Calculated properties

| compound | theory | d(C–Si) at the transition state for the bond being cleaved [Å] | TS imaginary mode frequency with a frozen slab (absolute value) [cm⁻¹] | net QTAIM charge on the adsorbate in the transition state [e] | ΔE_ZPE‡ for the forward reaction [eV] |
|---|---|---|---|---|---|
| SiCH2CHCH2* → CH2CHCH2* + Si* step on the Si-terminated NiSi2(111) slab | rev-vdW-DF2 | 2.04 | 17 | -0.22 | -0.04 |